Computed values

At the ωB97M-V/SMD//B3LYP-D4 level, the NH3-promoted aqueous-phase hydrolysis of the Zr-O linkage in the Zr(OH)3-OZr(OH)3 cluster representing ZrO2 (3 extra explicit H2O, [etchant] = 1 M, hydrolysis pathway) (remark: this method missed its lab check; the change with temperature is unreliable; rough, as its top isn't a saddle; the metal has fewer neighbors than in many solids, so may react far more easily than its film; the metal may hold too few waters; ωB97M-V's barriers on metals are below measured ones; forms with a further bridge, which can be much lower, were left out) shows a Δ‡G at 80 °C (greatest increase from the reactants or any preceding local minimum) of 50.3 kJ mol⁻¹ and a decadic logarithm of the Eyring–Polanyi rate per bond in s⁻¹ at 80 °C with etchant at 1 mol dm⁻³ of 5.4.
According to ωB97M-V/SMD//B3LYP-D4, the aqueous cleavage of the Si-O bond of Si(OSi(OH)3)(OH)2-OSi(OH)3 (a cluster model of SiO2) by F⁻ (3 additional explicit water molecules, 1 M etchant, associative mechanism) (remark: this method missed its lab check; the change with temperature is unreliable) has a Δ‡G at 80 °C (greatest increase from the reactants or any preceding local minimum) of 56.4 kJ mol⁻¹ and a decadic logarithm of the Eyring–Polanyi rate per bond in s⁻¹ at 80 °C with etchant at 1 mol dm⁻³ of 4.5.
According to ωB97M-V/SMD//B3LYP-D4, the aqueous cleavage of the Si-O bond of Si(CH3)3-OSi(OH)3 (a cluster model of a silylated oxide or low-k film) by water (helped by H2PO4⁻) (3 extra explicit H2O, [etchant] = 1 M, direct route, no adduct) (remark: this method missed its lab check; the change with temperature is unreliable) has a Δ‡G at 80 °C (greatest increase from the reactants or any preceding local minimum) of 119.0 kJ mol⁻¹, a decadic logarithm of the Eyring–Polanyi rate per bond in s⁻¹ at 80 °C with etchant at 1 mol dm⁻³ of -4.7, a Δ‡G at 160 °C (greatest increase from the reactants or any preceding local minimum) of 135.9 kJ mol⁻¹ and a decadic logarithm of the Eyring–Polanyi rate per bond in s⁻¹ at 160 °C with etchant at 1 mol dm⁻³ of -3.4.
According to ωB97M-V/SMD//B3LYP-D4, neutral hydrolysis of the Si–C bond of the SiC or SiCO model cluster Si(CH2SiH3)F2-CH2SiH3 in water (microsolvated by 3 additional waters, in pure water, direct adduct-free channel) (remark: this method missed its lab check; the change with temperature is unreliable) has a Δ‡G at 80 °C (greatest increase from the reactants or any preceding local minimum) of 180.1 kJ mol⁻¹, a base-10 logarithm of the per-bond Eyring rate (s⁻¹) in neat water at 80 °C of -13.8, a Δ‡G at 160 °C (greatest increase from the reactants or any preceding local minimum) of 194.5 kJ mol⁻¹ and a base-10 logarithm of the per-bond Eyring rate (s⁻¹) in neat water at 160 °C of -10.5.